formula & symmetry & functional & result \\
\hline
NiHfO3 & R3c & hybrid DFT (HSE06) & volume 11.2 Å³ per atom \\
Ba2TbGaSe5 & Cmc21 & hybrid DFT (HSE06) & energy of formation -1.86 eV per atom \\
Ag$_2$Cl$_8$MgSn$_2$ & Pnn2 & an optimally tuned hybrid (PBE-based, with a spin-orbit correction) & calculated excess of the least direct gap over the band gap, by the optimally tuned hybrid 0.04 eV \\
Sr2Si5N8 & Cc & r2SCAN+U, at the ground state's structure & estimated depth of Ce³⁺'s 5d level below the conduction band 0.96 eV \\
AlH$_3$SiCO$_3$ & R$\bar{3}$ & r2SCAN+D4 & energy of formation -1.80 eV per atom \\
Gd2V2O2Se3 & P3m1 & DFT (r2SCAN) & energy of formation -2.32 eV per atom \\
Ag$_2$Hf$_6$Os$_5$ & I4/mmm & DFT (r2SCAN) & density 16.47 g/cm³; cohesive energy 7.08 eV/atom; states at Fermi level 0.245 per eV per atom \\
Ba$_2$OSb$_2$Th & Immm & r2SCAN+rVV10 & net moment 0.00 μB per atom \\